{"formula": "interstitial H near the interface of Al2O3 on Si(001)", "case": "0.2 Å into the amorphous Al2O3 from interface 1, the upper (001) face of Si against Al2O3, bonded to 1 O at charge +1, bonded to 1 Si at charge -1", "xc": "r2SCAN", "remark": "one site in one model; includes a wider rearrangement of the stack; its rebonding leaves an atom further out short of a bond; not converged with the cell's size; its depth differs with its charge; the same calculation in HSE06 missed its lab check", "effective correlation energy U for defect charge q = 0 [eV]": -0.13}
{"formula": "amorphous 2:1:2 indium-gallium-zinc oxide", "case": "O atom (bonded to 3 In and 1 Zn; 3.46 Å from the defect) at interstitial H (charge -1; as a hydroxyl; nearest metals Zn at 2.4 Å, Zn at 2.5 Å, In at 2.7 Å, In at 2.9 Å and In at 3.0 Å)", "xc": "LAK on r²SCAN geometries", "remark": "such values missed their lab check; a learned potential made the glass; it may ionize in a larger cell; metals trap two of the electrons, and in HSE06 such forms are almost never as stable as charge +1; includes a lasting rearrangement of the glass; the sign means little, as η is near 1", "¹⁷O quadrupole coupling constant (C_Q) [MHz]": -2.57}
{"formula": "I* on Si-terminated NiSi2(111) pre-covered with 6.9 I nm⁻²", "case": "slab cell with a surface area of 1.15 nm²", "xc": "RPBE//rev-vdW-DF2", "remark": "the same calculation in rev-vdW-DF2 missed its lab check on clean surfaces", "Ead (negative = bound) [eV]": -1.17, "ΔE_ads relative to the clean surface (positive = weaker adsorption) [eV]": 0.89}
{"formula": "H-Ge(100) surface (2×1, 1 H on each dimer atom)", "case": "etch step (*Ge)2Ge(OH)2 + H2O(g) + NH3(g) → (*Ge)Ge(OH)3 + *GeH + NH3(g) (H2O breaking the Ge-Ge back bond, with NH3 as the proton's relay; once the site has reacted with 1 H2O), A_cell = 1.28 nm²", "xc": "HSE06-D3(BJ)//r²SCAN+rVV10", "remark": "its k-points omit Γ, so the gap may be too wide; the saddle covers only a later part of the step", "calculated band gap of the thin slab at the transition state, including surface states [eV]": 1.79}
{"formula": "ZrSSe/ZrS2 heterobilayer (ZrSSe on top, ordered S-Zr-Se from the bottom) under interlayer sliding from AbC AcB to AbC BaC stacking", "case": "site order bottom to top, uppercase = anion, coherently strained layers", "xc": "HSE06-D3(BJ) on r²SCAN+rVV10 geometries", "remark": "not checked against measurements", "change in the electrostatic potential step (top vacuum minus bottom vacuum) [mV]": -22.0, "out-of-plane 2D switchable polarisation (magnitude of ΔPz/2) [pC/m]": 0.097}
{"formula": "ZrSiO4 (zirconium(IV) silicate)", "sg": "#141", "case": "complex formed by substitutional Al on the Si site and H at an interstitial site (Al_Si–H_i), charge +1, spin 1/2, about C1 symmetry, nucleus: Al with 4 O at 1.68 to 1.81 Å, part of the defect, 1.81 Å from the atom with the most spin", "xc": "DD-PBE0 on HSE06 geometries", "remark": "the isotropic part lacks core polarization", "a_iso(²⁷Al) [MHz]": -21.1, "²⁷Al anisotropic hyperfine constant b (A∥ = a + 2b) [MHz]": 1.48}
{"formula": "initially clean Si(100)-p(2×2) (asymmetric dimers) with 6.8 HBr/nm² added", "case": "recoil ejection of Br from the surface, 1.18 nm² slab at 0 K, outermost Br launched along the outward normal, 1 bond to substrate Si", "xc": "r2SCAN", "remark": "on a coarse k-mesh that may miss the band edges", "calculated initial band gap of the slab (before the kick) [eV]": 1.80}
{"formula": "initially clean Mo(110) with 4.8 S atoms added per nm²", "case": "recoil ejection of MoS from the surface, MoS kicked as a unit along the outward surface normal, shared ligands included, bound by 10 Mo-Mo, 1 Mo-S and 2 S-Mo bonds, Mo 1.74 Å below the topmost atom, 0.84 nm² supercell, T = 0 K, one 11.47 eV recoil trajectory", "xc": "r²SCAN molecular dynamics", "sum of the sphere-projected local magnetic moments on the MoS at 131.94 fs [μB]": 2.80, "sum of the sphere-projected local magnetic moments on the MoS at 166.96 fs [μB]": 3.16, "sum of the sphere-projected local magnetic moments on the MoS at 208.21 fs [μB]": 3.08}
{"formula": "4H-carborundum", "case": "complex formed by substitutional As on the Si site and a Si-on-C antisite (As_Si–Si_C), most stable geometry for each charge state", "xc": "HSE06", "remark": "not checked against measurements", "lowest principal value of the elastic dipole tensor for q = -1, EF = E_VBM (positive = expansive) [eV]": 17.7, "elastic dipole tensor, middle principal component, q = -1, EF at VBM, positive if the defect expands the lattice [eV]": 31.4, "largest principal value of the elastic dipole tensor in charge state -1 with the Fermi level at the VBM (positive for lattice expansion) [eV]": 39.1}
{"formula": "Ir (iridium)", "sg": "#225", "case": "triangular Ir_15 adatom clusters on the (111) surface, unreconstructed, monolayer-high, unfaulted stacking, 6×6 supercell, one with A-type edges (square microfacets) and the other with B-type edges (triangular microfacets)", "xc": "r²SCAN+rVV10 on rescaled PBEsol geometries", "remark": "not checked against measurements; includes the corners and the periodic images", "energy of the A-step island relative to the B-step island [meV]": 1152, "energy difference between A-step and B-step islands (EA − E_B) per atomic spacing of perimeter [meV]": 70.1}
{"formula": "outward hopping of N atoms at the Al-terminated (001) facet of θ-CuAl2", "case": "weakest-bound N_ads of 7 per cell (9.6 atoms nm⁻²), starting 2.15–5 Å below the surface and ending in the first 2.15 Å below it, both at minimum-energy sites, coadsorbates staying on the surface", "xc": "r²SCAN+rVV10 + harmonic transition-state theory on rescaled rev-vdW-DF2 geometries and vibrations", "remark": "not checked against measurements; the layer reconstructs the surface, and other reconstructions may be lower; a whole plane shifted sideways, so it may depend on the slab's size; metastable, as a structure with another adatom moved lies lower; a lower minimum on the inner side makes the barrier from there higher; the saddle leads to a state with another adatom moved", "log₁₀ k (T = 200 °C, k in s⁻¹)": 0.1, "log₁₀ k (T = 300 °C, k in s⁻¹)": 2.4, "log₁₀ k (T = 400 °C, k in s⁻¹)": 4.0}
{"formula": "gaseous SbMe2(OSiMe3)", "case": "name: dimethyl(trimethylsiloxo)antimony", "xc": "binary-encounter-Bethe (BEB) theory on G0W0 levels//ωB97X-D3(BJ)", "remark": "this method missed its lab check", "maximum total EI cross section [Å²]": 26.0}